Calculated properties

PtPdSi2 (space group No. 26) was studied in SCAN (remark: doubtful: it includes the strain energy of another functional's geometry), where its formation energy from the elements equals -0.70 eV per atom.

Within PBE, a F atom occupying an O lattice site (next to 2 Si) in ordered Sn0.5Si0.5O2 (space group No. 65) (25% F-doped, +1% (001) epitaxial strain ({001} in tetragonal indexing)) is found to have a theoretical largest Eg near the Fermi energy of 0.712 eV and a theoretical gap between the highest occupied and lowest unoccupied levels of 0.000 eV.

Within r2SCAN+rVV10, an isolated sheet of ZrMoSe2Te2 (space group No. 6) (2-layer) (remark: doubtful) is found to have a cleavage energy Ecl of 0.37 J m⁻².

The (311) surface of Mo (space group Im-3m) (4.7 Å film) was studied in PET-OMat-S (machine-learned potential), where its specific surface energy equals 2.88 J m⁻². Experiment gives Mo (bcc, Im-3m) a mean surface energy of 2.2 J/m².

Within PBEsol+D3, a Sn atom occupying an Al lattice site in ordered InGa0.5Al0.5O3 (space group No. 146) (1 out of 4) (remark: doubtful: it includes the strain energy of another functional's geometry) is found to have a substitution energy E_sub of 4.52 eV.

Within PBE, Hf3VO8 (space group Cm) is found to have an average volume per atom of 14.0 Å³/atom.

The (010) surface of RuRhCoAl3 (space group Amm2) (10.3 Å film) was studied in PBEsol, where its specific surface energy equals 2.49 J m⁻².

A neutral vacant Al site (site 3 of 7) in Al7AsSb6 (space group No. 160) (42-atom supercell, elemental reference states) was studied in MACE-MPA-0 (machine-learned potential), where its formation enthalpy equals 2.06 eV.

Within PBEsol, ordered Sn0.5Si0.5C (space group No. 8) is found to have a maximum zone-centre vibrational frequency of the computational cell of 814.4 cm⁻¹ and an energy relative to the composition-weighted average of SiC and SnC in their P63mc forms of 36.22 meV atom⁻¹.

Within PBE, the (100) surface plane of YAlGe (space group No. 63) (6.1 Å thin film) is found to have a theoretical band gap Eg of 0.00 eV.

Within PBE, the (110) surface plane of gray tin (Sn) (H-terminated 4.6 Å slab) is found to have a theoretical band gap Eg of 1.38 eV. Experimentally, bulk Sn (α (gray tin), Fd-3m) has a band gap of 0.0 eV (zero-gap).

ordered Sn0.25Si0.75 (space group No. 187) was studied in LAK (remark: doubtful), where its N(E) within ~0.4 eV of EF equals 0.061 states/eV per atom.

ordered Cs0.25K0.75F (space group No. 221) was studied in r²SCAN, where its formation energy from the elements equals -2.85 eV per atom.

An isolated sheet of GeSSe (space group No. 156) (3-layer) was studied in CHGNet 0.3.0+D3(BJ) (machine-learned potential), where its cleavage energy Ecl equals 0.42 J m⁻².

Within r2SCAN+D3(BJ), a Sb atom occupying a Se lattice site in ordered W0.5Mo0.5SSe (space group No. 187) (1 out of 8) (remark: doubtful: the moment doesn't fit the electron count, so bands are partly filled on this k-mesh) is found to have a M_tot per cell of 0.753 Bohr magnetons and a largest on-site spin moment of 0.084 Bohr magnetons.

Within r²SCAN, Hf2Si3C5 (space group P3m1) is found to have a length of lattice vector a of 3.268 angstrom and a unit-cell edge length c of 13.54 angstrom.

Within PBE, a C atom occupying a Si lattice site (next to 3 Si and 1 Sn) in ordered Sn0.125Si0.875 (space group No. 215) (1 out of 28) is found to have a length of lattice vector a of 5.541 angstrom, an average distance from the dopant site to its 4 nearest neighbors of 2.071 angstrom and a relative variation of the volume per atom of -3.707 %.

Within PBEsol, the (11-20) surface plane of CsRbSnF6 (space group No. 156) (12.4 Å thin film) is found to have a CBM depth below vacuum of 2.99 eV.

Within SevenNet-0 (machine-learned potential), vacancy-ordered double perovskite Cs2SnCl6 (space group Fm-3m) is found to have a longitudinal sound speed in the polycrystalline material of 1.819 km/s, a transverse acoustic velocity vT in polycrystalline form of 0.874 km/s and a Debye characteristic temperature from elastic data of 89.65 K.

Within HSEsol, ordered Ga0.2Al0.8Sb (space group No. 160) is found to have a theoretical band gap Eg of 1.32 eV. As measured, Ga0.2Al0.8Sb (alloy, F-43m) has a band gap of 1.49 eV (300 K, cast ingot, p-type 8.6e17 to 2.8e18 cm-3, optical).

Within HSE06@PBE, Te substituting for Se in In2SeS (space group R3m) (1 in 7) is found to have a theoretical largest Eg near the Fermi energy of 1.038 eV and a theoretical gap between the highest occupied and lowest unoccupied levels of 1.038 eV.

Within WC, LaGe2NbO8 (space group No. 119) is found to have an effective mass of electrons of 2.40 m0.

ordered Hf0.5Zr0.5S2 (space group No. 12) was studied in MACE-MPA-0+D3(BJ) (machine-learned potential), where its average volume per atom equals 21.8 Å³/atom.

WMoTe4 (space group Pmmn) was studied in HSE06@PBE, where its theoretical minimum direct energy gap equals 1.253 eV.

RuPtPd4Bi6 (space group No. 148) was studied in LAK (remark: doubtful: it includes the strain energy of another functional's geometry), where its energy relative to the composition-weighted average of PtPd2Bi3 and RuPd2Bi3 in their R-3c forms equals 0.738 meV atom⁻¹.

An Al atom occupying a Si lattice site in ordered Sn0.375Si0.125Ge0.5 (space group No. 215) (1 out of 4) was studied in PBE+D3(BJ) (remark: doubtful), where its N(E) within ~0.4 eV of EF equals 0.123 states/eV per atom.

The (11-20) surface plane of TlGaPAs (space group No. 156) (6.1 Å thin film) was studied in PBEsol, where its specific surface energy equals 0.42 J m⁻².

Within PBEsol, the (100) surface of Ge3Si (space group C2/m) (6.5 Å film, hydrogen-capped) is found to have a CBM depth below vacuum of 3.64 eV.

Within LDA, Rb4PdPtC4 (space group No. 12) (remark: doubtful) is found to have a harmonic mean of the directional hole effective masses of 0.525 m0.

The (100) surface plane of MgZn5O6 (space group No. 5) (4.8 Å thin film) was studied in PBEsol, where its CBM depth below vacuum equals 4.22 eV.

Within r2SCAN+SOC, the (010) surface plane of ThWB4 (space group No. 65) (9.6 Å thin film) is found to have a N(E) within ~0.2 eV of EF of 0.341 states/eV per atom.

Within MACE-MPA-0 (machine-learned potential), Li2AuAlAs2 (space group R3m) is found to have a lowest optical phonon frequency at Γ (imaginary shown as negative) of 40.91 cm⁻¹.